[DD-r²SCAN] diamond cubic Si (Fd-3m), C on Si's site next to interstitial Fe, net spin 3 μB at charge +1 and 2 μB at charge 0, in a metastable form at charge 0 (remark: the pair isn't bound at some charges; such values missed their lab check): relaxation energy (charge +1, from the geometry of charge 0) = 0.13 eV, Huang Rhys factor (charge +1, from the geometry of charge 0) = 5.7, effective phonon energy (charge +1, along the +1/0 configuration coordinate) = 23 meV, relaxation energy (charge 0, from the geometry of charge +1) = 0.10 eV, Huang Rhys factor (charge 0, from the geometry of charge +1) = 4.6, effective phonon energy (charge 0, along the +1/0 configuration coordinate) = 22 meV
[DD-r²SCAN] 4H-silicon carbide (P63mc), complex formed by Cl incorporated on the C sublattice and a F interstitial defect (Cl_C–F_i), C_h site, net magnetic moment 1 μB when the charge is +1 and 0 μB when it is 0 (remark: such values missed their lab check): relaxation energy (charge +1, from the geometry of charge 0) = 0.48 eV, Huang Rhys factor (charge +1, from the geometry of charge 0) = 7.6, effective phonon energy (charge +1, along the +1/0 configuration coordinate) = 57 meV, relaxation energy (charge 0, from the geometry of charge +1) = 0.32 eV, Huang Rhys factor (charge 0, from the geometry of charge +1) = 5.0, effective phonon energy (charge 0, along the +1/0 configuration coordinate) = 55 meV